PBEsol gives TaPd (P4/nmm, #129) (+3% biaxial strain in the (001) plane) an average DOS within approximately ±0.2 eV of the Fermi level of 0.575 states/eV per atom, an average Fermi velocity of 4.234 10⁵ m/s, an energy relative to the unstrained structure of 27.66 meV/atom and an average in-plane stress (tensile positive) of 9.068 GPa.
r2SCAN predicts that PtRh3Al (Imm2) has an average DOS within approximately ±0.2 eV of the Fermi level of 0.896 states/eV per atom, a VRH shear modulus G of 94.17 GPa, a VRH-averaged elastic modulus E of 250.5 GPa, a polycrystalline Poisson's ratio ν (Hill average) of 0.330, a polycrystalline longitudinal sound velocity of 5.430 km/s and a polycrystalline transverse sound velocity of 2.736 km/s.
LDA gives Pt2NiSi3 (R3m, #160) an average DOS within approximately ±0.2 eV of the Fermi level of 0.391 states/eV per atom.
PBEsol gives TaW7 (C2/m, #12) an average DOS within approximately ±0.2 eV of the Fermi level of 0.390 states/eV per atom.
r2SCAN predicts that TiIrCoCu (F-43m, #216) has an average DOS within approximately ±0.2 eV of the Fermi level of 0.920 states/eV per atom, an average Fermi velocity of 2.220 10⁵ m/s, a spin polarization P close to the Fermi level of -76.01 %, a VRH shear modulus G of 48.72 GPa, a VRH-averaged elastic modulus E of 134.9 GPa and a C11 of 212.6 GPa.
r2SCAN gives Ta4AuC2Sb (P-6m2) an average DOS within approximately ±0.2 eV of the Fermi level of 0.286 states/eV per atom.
HSE06 predicts that Ni8Zn (I4/mmm, #139) (+2% uniaxial strain along [110], other dimensions held) has an average DOS within approximately ±0.2 eV of the Fermi level of 0.229 states/eV per atom, a spin polarization P close to the Fermi level of -4.76 % and a maximum local spin moment of 0.801 μB.
vdW-DF gives dipalladium silicide (P63/mmc, #194) (at 10 GPa) an average DOS within approximately ±0.2 eV of the Fermi level of 0.415 states/eV per atom.